Calculated properties

Crystal  Space group  System  Method  Result
Ag<sub>2</sub>MnSn  Fm-3m  with the lattice vectors of Ni<sub>2</sub>MnSn  WC  calculated band gap 0.00 eV
Sc2InGaN4  P2/m  -  DFT (LDA)  ΔE<sub>f</sub> -1.23 eV atom⁻¹